Computed values

crystal & symmetry & system & functional & E$_{surf}$ [J/m^2] \\
\hline
Pt$_2$GeSi & Pmma, #51 & (100) surface, thickness t = 7.4 Å & SevenNet-l3i5 (machine-learned potential) & 0.7 \\